{"formula": "Sn2PtRb", "sg": "Cmcm, orthorhombic", "xc": "r2SCAN+rVV10", "crystal density [g/cm3]": 7.57, "formation energy with respect to competing phases [meV per atom]": 33, "crystal binding energy relative to isolated atoms [eV per atom]": 3.94, "electronic DOS g(E_F) [per eV per atom]": 0.39}
{"formula": "Sn4TlRu", "sg": "Cmcm, orthorhombic", "case": "(010) surface", "xc": "RPBE", "remark": "relaxed again to an a axis 6% longer than its try's", "ΔE_O (RPBE) [eV]": 0.74, "RPBE E_ad(CO) [eV]": -0.02, "O adsorption energy minus CO adsorption energy (RPBE) [eV]": 0.77}
{"formula": "FeMnLiO4", "sg": "Imma, orthorhombic", "xc": "r2SCAN+U", "crystal density [g/cm3]": 4.26, "formation energy with respect to competing phases [meV per atom]": 19}
{"formula": "SnBaSi3O9", "sg": "P-6c2, hexagonal", "xc": "HSE06", "calculated energy gap [eV]": 5.80}
{"formula": "scheelite-type silver pertechnetate", "xc": "r2SCAN+rVV10", "heat of formation [eV per atom]": -1.25}
{"formula": "W2DyCsO8", "sg": "C2/c, monoclinic", "xc": "HSE06", "remark": "4f levels left out", "calculated direct band gap [eV]": 4.91, "calculated band gap including spin-orbit coupling [eV]": 4.86}
{"formula": "CoSb2O6", "sg": "P42/mnm", "xc": "r²SCAN", "crystal density [g/cm3]": 6.53, "formation energy with respect to competing phases [meV per atom]": -67, "crystal binding energy relative to isolated atoms [eV per atom]": 4.50}
{"formula": "SbTeS5", "sg": "P1", "xc": "r2SCAN+rVV10", "average volume per atom [Å3/atom]": 29.1}
{"formula": "ZnBeGe2Sb4", "sg": "I-42m, tetragonal", "xc": "HSE06", "net spin moment [Bohr magnetons per atom]": 0.00}
{"formula": "AlZn2Ba3", "sg": "C2/c, monoclinic", "xc": "r²SCAN", "heat of formation [eV per atom]": -0.20}
{"formula": "PdCuS2", "sg": "Pmna, orthorhombic", "case": "(100) surface", "xc": "r²SCAN", "surface formation energy [J m-2]": 0.71}
{"formula": "Mg4As2S", "sg": "I-42d", "xc": "HSE06", "calculated energy gap [eV]": 1.80}
{"formula": "Ti4N", "sg": "Cmmm, orthorhombic", "case": "(130) surface", "xc": "r2SCAN+rVV10", "surface formation energy [J m-2]": 2.33}
{"formula": "Zn2Sr2As3", "sg": "C2/m, monoclinic", "case": "species: O2", "xc": "r2SCAN+rVV10", "energy released on O2 uptake [eV per molecule]": 7.27, "first-step O2 uptake by mass [%]": 1.1}
{"formula": "MoGaO3", "sg": "C2/c, monoclinic", "xc": "r2SCAN+U", "maximum magnetic moment on an individual atom [μB]": 1.76, "magnetisation μ_0M [T]": 0.00}
{"formula": "Cd7Hg8BiO16", "sg": "C2/m, monoclinic", "xc": "HSE06", "heat of formation [eV per atom]": -0.67}